Simulation summary

| compound | system | theory | remark | quadrupole coupling C_Q of ¹⁷O [MHz] | field-gradient asymmetry η |
|---|---|---|---|---|---|
| amorphous In2O3 | O atom (bonded to 3 In at 2.10 to 2.19 Å), defect-free, quenched sample 4 | r²SCAN | such values missed their lab check; a learned potential made the glass | 4.59 | 0.72 |